Computed values

| Crystal | Space group | Theory | Electron effective mass m* [m₀] |
|---|---|---|---|
| InGaAl₄N₆ | #8 | GGA-PBE | 0.25 |